DFT results

| crystal | space group | system | method | remark | result |
|---|---|---|---|---|---|
| neutral Hf atom interacting with a neutral Au atom in vacuum | - | lowest-energy state found, with respect to the isolated atoms | scalar-relativistic Hartree-Fock | not checked against measurements; lacks spin-orbit coupling, which matters here | interaction energy (1.1 Å apart) 186.1 eV; interaction energy (1.2 Å apart) 117.6 eV; interaction energy (1.3 Å apart) 75.37 eV; interaction energy (1.4 Å apart) 48.74 eV; interaction energy (1.5 Å apart) 31.65 eV; interaction energy (1.6 Å apart) 20.64 eV |
| Al3YN4 | Cm | C atom occupying a N lattice site, ordered alloy structure, 2a position with a local environment of 2 Al and 2 Y, site–neighbour distances averaging 1.99 Å | r2SCAN meta-GGA | this charge state isn't settled | local moment on the C atom (charge +2, in its PAW sphere) 0.37 μB; local moment on the C atom (charge 0, in its PAW sphere) 0.39 μB |
| short-circuited Ru(0001)/Hf0.5Zr0.5O2(111)/Ru(0001) capacitor with a polar Pca2_1 film | - | 6 cation planes thick, ordered alloy, hcp Ru strained to fit the film, abrupt single-domain model, polarization counted from cubic fluorite, with 1/2 F added for each outermost cation at its top interface, polarized away from the top interface, at the interface that the polarization points toward | r2SCAN+rVV10 | not checked against measurements | areal density of contacts from the film's O to the electrode's Ru 6.6 per nm²; shortest length of contacts from the film's O to the electrode's Ru 2.04 Å; mean length of contacts from the film's O to the electrode's Ru 2.09 Å; areal density of contacts from the film's Zr to the electrode's Ru 17.7 per nm²; shortest length of contacts from the film's Zr to the electrode's Ru 2.95 Å; mean length of contacts from the film's Zr to the electrode's Ru 3.40 Å |
| O in place of one Ti atom 1.0 Å below the Si-terminated C54-TiSi2(111) surface | - | axes a < b < c, O relaxes off the site | rev-vdW-DF2 | the clean surface is partly reconstructed | height of O above the clean surface's top atoms 0.01 Å; displacement of O from the lattice site 2.15 Å; distance from O to the nearest Si 1.74 Å; Bader charge of O -1.58 e; largest displacement of a host atom 0.39 Å |